First-principles data

crystal  space group  system  method  remark  result  measured
CuTa2O6  Imm2  point defect Ag_Cu, 1 in 4  HSE06  doubtful  computed largest eigenvalue gap in the neighborhood of the Fermi level 2.551 eV  undoped CuTa2O6 (phase not stated): band gap = 2.4 eV (approximate)
Sr-åkermanite (Sr2MgSi2O7)  P-421m  point defect Rb_Sr, 1 in 8  r²SCAN  -  total spin magnetic moment of the cell 1 Bohr magnetons; max. atomic spin moment ms 0.101 Bohr magnetons  -
Zr2TiNbN4  P4mm  neutral N vacancy (next to 1 Ti and 5 Zr), 32-atom cell  r²SCAN  -  near-Fermi-level density of states (DOS, window half-width ≈ 0.4 eV) 0.396 states/eV per atom  -
Pb2CuO2F2  Fmmm  -  PBEsol  -  cell volume per atom 14.9 Å³ per atom  -
InGa5Al2N8  C222  neutral point defect V_Ga (site 2 of 3), 32-atom cell  LDA  -  total spin magnetic moment of the cell 3 Bohr magnetons; max. atomic spin moment ms 0.736 Bohr magnetons  -
AuAg4Al  Cmmm  (100) face, 7.8 Å film  HSE06  doubtful: it includes the strain energy of another functional's geometry  γ_surf 0.96 J/m^2  -
CrZn4  I4/m  (110) face, 12.6 Å film  r²SCAN  -  mean NN distance 2.602 Å; slab thickness d between the centres of the outermost atoms 11.41 Å; smallest interatomic separation 2.567 Å  -
CdZn4SSe4  I-4m2  (100) face, 8.0 Å film  PBEsol  -  computed Eg 1.66 eV  -
NbNi  Pmma  -  LDA  -  near-Fermi-level density of states (DOS, window half-width ≈ 0.4 eV) 1.000 states/eV per atom  -
cubic CaF2  -  point defect Co_Ca, 1 in 8  HSE06  -  computed energy gap between occupied and unoccupied states 6.145 eV; total spin magnetic moment of the cell 3 Bohr magnetons; max. atomic spin moment ms 2.761 Bohr magnetons  -
Ba2LaN2  C2/m  -  LDA  -  near-Fermi-level density of states (DOS, window half-width ≈ 0.4 eV) 0.353 states/eV per atom  -
In6NP5  Pmm2  neutral point defect N_i, 24-atom cell  LDA  doubtful: the moment doesn't fit the electron count, so bands are partly filled on this k-mesh  total spin magnetic moment of the cell 1.111 Bohr magnetons; max. atomic spin moment ms 0.384 Bohr magnetons  -
CuGa3P2S2  P-4m2  -  HSE06  -  computed Eg 1.90 eV  -
Mg3ZnV2O8  R-3m  -  r²SCAN  -  mass density 4.213 g/cm³; mean NN distance 1.891 Å; unit-cell edge length a 5.919 Å; cell length c 14.35 Å; mean bond length at the Mg site for 6-fold coordination 2.074 Å; mean bond length at the Zn site for 6-fold coordination 2.094 Å  -
Bi8Se5Cl  Cm  close pair  r2SCAN+D3(BJ)  -  pair binding energy (negative = bound) -0.059 eV  -
PdCo2AuIn6  Pm  -  r²SCAN  -  reflectivity at 589 nm 56.05 %; RI at 589 nm 3.833; k (589 nm) 3.395; RI at 193 nm 1.021; k (193 nm) 2.047  -
ScAg11O18  P1  -  optB88-vdW  -  computed largest eigenvalue gap in the neighborhood of the Fermi level 0.405 eV; computed energy gap between occupied and unoccupied states 0.405 eV  -
Ag2PdSn  P-6m2  (11-20) face, 9.0 Å film  r2SCAN+SOC  -  work function 4.30 eV  -
NiRhCo8Pt  Cm  -  r²SCAN  -  computed Eg 0.00 eV  -
Hf5Mo5Ge6  P321  point defect Bi_Ge (next to 2 Ge, 5 Hf and 4 Mo), 1 in 12  PBEsol  -  substitution energy 2.51 eV  -
Ir5Co  P-62m  (10-10) face, 12.1 Å film  r²SCAN  not the ground state; doubtful: it includes the strain energy of another functional's geometry  γ_surf 3.02 J/m^2  -
CaNbB4  P6/mmm  (11-20) face, 9.3 Å film  r²SCAN  -  mean NN distance 2.015 Å; slab thickness d between the centres of the outermost atoms 8.886 Å; smallest interatomic separation 1.669 Å  -
LaYAgZn  F-43m  -  MACE-MPA-0 (machine-learned potential)  without LO-TO splitting  top zone-centre optical mode 110 cm^-1  -
LaSnSbO6  P312  -  PBEsol  -  G_VRH 55.27 GPa; Young's modulus (Voigt–Reuss–Hill average) 146.1 GPa; elastic constant C11 248.6 GPa; elastic constant C12 126.7 GPa; elastic constant C13 93.86 GPa  -